Calculations on a 2D form of Hf1 S2 Se2 Zr1 (-1% equibiaxial in-plane strain) with revPBE yield an ionization potential of 5.67 eV.
Calculations on a sheet of As2Se3 (+0.8% uniaxial strain along a shortest lattice vector) with LDA yield an ionization potential of 5.43 eV.
With RPBE+D3+SOC, we obtain for a 2D form of Be1 C1 S1 Si1 (remark: doubtful) an ionization potential of 4.78 eV.
Calculations on a 2D form of Hf2 Se1 Te3 with HSEsol (remark: doubtful: the step to a band edge, which was taken from another method's bands, may not hold here) yield an ionization potential of 4.96 eV.
Calculations on a 2D form of In4 S3 Te1 with PW91 (remark: doubtful) yield an ionization potential of 5.67 eV.
Calculations on a 2D form of S1 Se1 Ti1 with PBE yield an ionization potential of 6.24 eV.
With PBE, we obtain for a 2D form of Pd1 Pt1 S2 Se2 (remark: doubtful) an ionization potential of 5.70 eV.
Calculations on a sheet of SnHgSeTe (+1.5% biaxial strain in its plane) with LDA (remark: doubtful) yield an ionization potential of 4.90 eV.